{"formula": "HfO₂ (Pca2₁)", "case": "(111) film, 0% biaxial strain, homogeneous switching with exchange of the polar and spacer layers", "xc": "r²SCAN+rVV10", "remark": "not checked against measurements; another path to the same state is lower", "polarization switching barrier [meV per formula unit]": 94.1}
{"formula": "single gas-phase pair of neutral O and Ar atoms", "case": "lowest state found, a positive value means Ar is the positive end of the dipole", "xc": "scalar-relativistic r²SCAN", "μ at 0.8 Å separation [D]": -2.49, "μ at 0.9 Å separation [D]": -1.39, "μ at 1 Å separation [D]": -0.25, "μ at 1.1 Å separation [D]": 0.77, "μ at 1.2 Å separation [D]": 1.59, "μ at 1.3 Å separation [D]": 2.20}